Relaxed structures from a DFT study of Ag at the coincidence interface of Ru(0001) with Ti-terminated TiN(111)

They can include metastable forms and reference structures, such as a clean host or a free molecule. Learned potentials proposed many of the starting structures, and made any amorphous part.

A slab (AgN39Ru96Ti52, net moment 8.2 μB), relaxed in r2SCAN with the first 42 atoms held:
188
Lattice="10.8172 0 0 -5.4086 9.368 0 0 0 33.02" pbc="T T F"
N 9.146 0.509 12.517
N 1.241 1.209 12.483
N 4.123 1.935 12.506
N 7.038 2.648 12.53
N -0.829 3.342 12.506
N 2.091 4.081 12.517
N 4.997 4.837 12.53
N -2.904 5.509 12.53
N 5.836 7.718 12.506
N -2.106 8.404 12.517
N 0.021 6.216 12.559
N 2.923 7.017 12.559
N 0.777 9.129 12.559
Ti 0.005 0.037 13.664
Ti 2.873 0.724 13.664
Ti 5.772 1.468 13.702
Ti 8.705 2.208 13.712
Ti 0.844 2.865 13.664
Ti 3.782 3.613 13.712
Ti 6.649 4.331 13.696
Ti -1.25 5.003 13.702
Ti 1.758 5.74 13.688
Ti 4.608 6.523 13.702
Ti -3.357 7.173 13.712
Ti -0.503 7.863 13.688
Ti 2.466 8.76 13.688
Ru 1.241 1.209 15.93
Ru 3.972 1.2 15.915
Ru 6.758 1.179 15.923
Ru 9.415 1.167 15.922
Ru 2.525 3.518 15.922
Ru 5.323 3.512 15.897
Ru -0.117 3.578 15.915
Ru 8.022 3.593 15.897
Ru 3.865 5.813 15.923
Ru 6.602 5.89 15.897
Ru -1.492 6.002 15.923
Ru 5.276 8.216 15.915
Ru -2.811 8.309 15.922
Ru 1.175 5.907 16.024
Ru 2.613 8.171 16.024
Ru -0.067 8.285 16.024
Ti 10.809 0.005 6.503
Ti 2.908 0.729 6.502
Ti 5.819 1.448 6.502
Ti 8.728 2.169 6.502
Ti 0.822 2.892 6.503
Ti 3.737 3.613 6.502
Ti 6.649 4.332 6.499
Ti -1.256 5.054 6.502
Ti 1.656 5.774 6.507
Ti 4.568 6.492 6.502
Ti -3.335 7.213 6.502
Ti -0.422 7.934 6.507
Ti 2.488 8.654 6.507
N 4.569 0.247 7.622
N 7.478 0.968 7.622
N -0.425 1.689 7.617
N 2.49 2.412 7.616
N 5.4 3.132 7.618
N 8.313 3.849 7.618
N 0.41 4.572 7.621
N 3.322 5.296 7.622
N 6.236 6.013 7.618
N -1.669 6.731 7.622
N 1.241 7.454 7.625
N 4.152 8.175 7.621
N -3.75 8.894 7.617
Ti 9.142 0.491 8.828
Ti 1.241 1.209 8.82
Ti 4.154 1.928 8.829
Ti 7.062 2.649 8.828
Ti -0.838 3.372 8.829
Ti 2.078 4.093 8.828
Ti 4.987 4.816 8.828
Ti -2.917 5.53 8.828
Ti -0.003 6.252 8.836
Ti 2.905 6.977 8.836
Ti 5.816 7.695 8.829
Ti -2.088 8.41 8.828
Ti 0.822 9.133 8.836
N 10.809 0.006 10.068
N 2.907 0.728 10.068
N 5.812 1.45 10.081
N 8.722 2.166 10.074
N 0.824 2.892 10.068
N 3.738 3.619 10.074
N 6.649 4.332 10.078
N -1.254 5.047 10.081
N 1.66 5.777 10.089
N 4.573 6.498 10.081
N -3.329 7.209 10.074
N -0.421 7.93 10.089
N 2.484 8.656 10.089
Ti 4.563 0.242 11.334
Ti 7.467 0.97 11.333
Ti -0.428 1.68 11.322
Ti 2.484 2.419 11.323
Ti 5.387 3.138 11.324
Ti 8.314 3.835 11.324
Ti 0.416 4.57 11.335
Ti 3.329 5.304 11.332
Ti 6.246 6.022 11.325
Ti -1.666 6.72 11.333
Ti 4.151 8.183 11.334
Ti -3.742 8.895 11.322
Ti 1.241 7.454 11.361
Ru -0.112 2.003 18.044
Ru 2.602 1.983 18.044
Ru 6.647 4.332 18.031
Ru -4.181 9.011 18.044
Ru 5.325 1.984 18.056
Ru 8.019 2.009 18.056
Ru 1.228 4.332 18.073
Ru 3.949 4.306 18.057
Ru -1.475 4.361 18.056
Ru 2.588 6.647 18.111
Ru -2.843 6.682 18.056
Ru -0.135 6.691 18.111
Ru 5.275 6.652 18.057
Ru -1.46 9.025 18.073
Ru 1.264 9.027 18.11
Ru 3.949 9.007 18.073
Ru 1.239 1.209 20.158
Ru 3.946 1.216 20.168
Ru 6.659 1.221 20.175
Ru 9.359 1.214 20.167
Ru -0.121 3.55 20.169
Ru 2.592 3.541 20.167
Ru 5.301 3.547 20.166
Ru 8 3.557 20.166
Ru -1.483 5.896 20.175
Ru 1.231 5.887 20.195
Ru 3.948 5.876 20.175
Ru 6.641 5.89 20.166
Ru -2.825 8.239 20.167
Ru -0.114 8.244 20.195
Ru 2.6 8.231 20.195
Ru 5.3 8.229 20.168
Ru -0.113 1.992 22.335
Ru 2.588 1.988 22.336
Ru 5.295 1.991 22.332
Ru 8.001 1.993 22.332
Ru -1.467 4.334 22.332
Ru 1.236 4.33 22.33
Ru 3.941 4.329 22.333
Ru 6.646 4.333 22.319
Ru -2.823 6.678 22.332
Ru -0.117 6.675 22.332
Ru 2.59 6.673 22.332
Ru 5.292 6.674 22.333
Ru -4.173 9.018 22.335
Ru -1.469 9.019 22.33
Ru 1.238 9.018 22.332
Ru 3.944 9.018 22.33
Ru 1.237 1.21 24.471
Ru 3.947 1.209 24.465
Ru 6.645 1.211 24.469
Ru 9.344 1.208 24.464
Ru -0.118 3.557 24.464
Ru 2.59 3.557 24.464
Ru 5.294 3.553 24.466
Ru 7.995 3.552 24.466
Ru -1.469 5.893 24.469
Ru 1.237 5.893 24.48
Ru 3.942 5.893 24.469
Ru 6.646 5.892 24.466
Ru -2.815 8.232 24.464
Ru -0.116 8.236 24.48
Ru 2.59 8.236 24.48
Ru 5.29 8.231 24.464
Ru -0.131 2 26.512
Ru 2.605 2 26.512
Ru 5.294 1.994 26.514
Ru 7.998 1.992 26.514
Ru -1.47 4.331 26.514
Ru 1.235 4.335 26.519
Ru 3.942 4.332 26.514
Ru 6.646 4.333 26.512
Ru -2.82 6.674 26.514
Ru -0.116 6.675 26.517
Ru 2.589 6.673 26.518
Ru 5.296 6.674 26.514
Ru -4.171 8.997 26.511
Ru -1.465 9.016 26.519
Ru 1.24 9.018 26.518
Ru 3.94 9.015 26.519
Ag 1.231 1.206 28.75
